DFT results

Compound  Case  Functional  Remark  Nuclear quadrupole coupling constant C_Q of ¹⁷O [MHz]
InGaZnO4 in the amorphous state  O atom (bonded to 4 Zn; 3.42 Å from the defect) at an O vacancy (charge +2; the missing O was bonded to 2 Ga and 1 Zn; nearest metals Ga at 2.1 Å, Zn at 2.2 Å, Ga at 2.6 Å, Zn at 3.0 Å and In at 3.2 Å)  HSE06 on r²SCAN geometries  such values missed their lab check; a learned potential made the glass  2.39